With r2SCAN+rVV10 with HSE06 band edges, we obtain for a TaC(100) contact to 1L-ZrSe₂ (remark: this method failed a lab check: a barrier's change between two contacts, against spectra) a Schottky barrier Φn of 0.22 eV and a Schottky barrier Φp of 0.822 eV.
With r2SCAN with HSE06 band edges, we obtain for TiSi₂ deposited on CdSe(101̄0) (remark: this method failed a lab check: a barrier's change between two contacts on one III–V crystal; this method failed a lab check: a barrier's change between two nitrides or other such compounds on Si or Ge) a Schottky barrier Φn of -0.08 eV and a Schottky barrier Φp of 1.49 eV.
Calculations on an a-Y₀.₅Zr₀.₅O₁.₂₇N₀.₃₂ gate dielectric on 4H-SiC with r2SCAN with hybrid band edges (remark: a learned potential made the glass; this method failed a lab check: barrier for electrons) yield a conduction band offset (Y₀.₅Zr₀.₅O₁.₂₇N₀.₃₂ minus 4H-SiC) of -0.054 eV.
With r2SCAN with HSE06 band edges, we obtain for Zn deposited on BP(110) (remark: this method failed a lab check: a barrier's change between two contacts on one III–V crystal; this method failed a lab check: a barrier's change between two nitrides or other such compounds on Si or Ge) a Schottky barrier Φn of 1.47 eV and a Schottky barrier Φp of 0.48 eV.
With r2SCAN with HSE06 band edges, we obtain for Y₃Au₂ deposited on Ge(110) (remark: this method failed its lab check) a Schottky barrier Φn of 0.37 eV and a Schottky barrier Φp of 0.28 eV.
With r2SCAN with HSE06 band edges, we obtain for YCu2 on diamond(001) (remark: this method failed its lab check) a Schottky barrier Φn of 4.31 eV and a Schottky barrier Φp of 0.99 eV.
Calculations on C₄₉-TiSi₂ deposited on Si(110), with segregated F with r2SCAN with HSE06 band edges (remark: this method failed its lab check) yield a Schottky barrier Φn of 0.34 eV and a Schottky barrier Φp of 0.78 eV.
With r2SCAN with HSE06 band edges, we obtain for TiGa₃ deposited on In₂AsP(110) (remark: this method failed its lab check) a Schottky barrier Φn of -0.12 eV and a Schottky barrier Φp of 0.87 eV.
With r2SCAN+rVV10 with HSE06 band edges, we obtain for Sb(0001) on BeO(10−10) (wurtzite structure) a Schottky barrier Φn of 5.14 eV.
Calculations on Nb₃Os deposited on Si(111) with r2SCAN with HSE06 band edges (remark: this method failed its lab check) yield a Schottky barrier Φn of 0.23 eV and a Schottky barrier Φp of 0.89 eV.
With r2SCAN+rVV10 with HSE06 band edges, we obtain for Ir(111) on Al₂SiO₅(101) a Schottky barrier Φn of 3.40 eV.
With r2SCAN with HSE06 band edges, we obtain for Ti₂Pd₃ deposited on β-Ga₂O₃(001) (remark: this method failed its lab check) a Schottky barrier Φn of 0.05 eV and a Schottky barrier Φp of 4.14 eV.
Calculations on R-3m Bi4Se3(0001) on Pnma SrCaSn(001) with r2SCAN+rVV10 with HSE06 band edges (remark: this method failed a lab check: a barrier's change between two metals on one substrate) yield a Schottky barrier Φn of 0.57 eV and a Schottky barrier Φp of 0.05 eV.
With r2SCAN with hybrid band edges, we obtain for an a-Lu₂O₃ gate dielectric on SiGe (remark: a learned potential made the glass; this method failed its lab check) a conduction band offset (Lu₂O₃ minus SiGe) of 2.129 eV and a valence band offset (barrier for holes from SiGe into Lu₂O₃) of 2.485 eV.
With r2SCAN+rVV10 with HSE06 band edges, we obtain for Cmcm Zr₃AlN(021) deposited on Fm3̄m NdN(100) (remark: this method failed a lab check: a barrier's change between two metals on one substrate; 4f levels left out) a Schottky barrier Φn of -0.52 eV and a Schottky barrier Φp of 1.01 eV.
Calculations on P6/mmm YSi₂(101̄0) deposited on I4/mmm Cs₂HgO₂(001) with r2SCAN+rVV10 with HSE06 band edges (remark: this method failed a lab check: a barrier's change between two metals on one substrate) yield a Schottky barrier Φn of 2.64 eV and a Schottky barrier Φp of 0.77 eV.
With r2SCAN with HSE06 band edges, we obtain for LaSn₃ deposited on Si(001) (remark: this method failed its lab check) a Schottky barrier Φn of 0.24 eV and a Schottky barrier Φp of 0.88 eV.
With r2SCAN with HSE06 band edges, we obtain for Pd deposited on GaSb(001) (remark: this method failed a lab check: a barrier's change between two contacts on one III–V crystal; this method failed a lab check: a barrier's change between two nitrides or other such compounds on Si or Ge) a Schottky barrier Φn of 0.52 eV and a Schottky barrier Φp of 0.02 eV. Experimentally, Pd on GaSb has a Schottky barrier for electrons of 0.6 eV (300 K, n-type, highest reported value).
With r2SCAN with HSE06 band edges, we obtain for HfW₂ deposited on 6H-SiC(0001) (remark: this method failed its lab check) a Schottky barrier Φn of 0.87 eV and a Schottky barrier Φp of 2.04 eV.